DFT results

According to DFT (r2SCAN), Cl substituting for C (site 3 of 4) in 8H-SiC in P63mc (3.12% Cl) (remark: doubtful: the cell, or its vacuum, may be too small for this result) has a mean dopant–neighbour distance over the 4 closest atoms of 2.357 angstrom and a ΔV$_{atom}$/V$_{atom}$ of 1.896 %.